{"compound": "KNb4O6", "space_group": "P4/mmm, No. 123", "method": "r2SCAN", "mean net atomic charge of K from Bader analysis [e]": 0.86, "mean net atomic charge of Nb from Bader analysis [e]": 1.70, "mean net atomic charge of O from Bader analysis [e]": -1.28}
{"compound": "Sm3CoGaS7", "space_group": "P6_3, No. 173", "method": "r2SCAN", "mean net atomic charge of Sm from Bader analysis [e]": 1.98, "mean net atomic charge of Co from Bader analysis [e]": 0.94, "mean net atomic charge of Ga from Bader analysis [e]": 1.32, "mean net atomic charge of S from Bader analysis [e]": -1.17}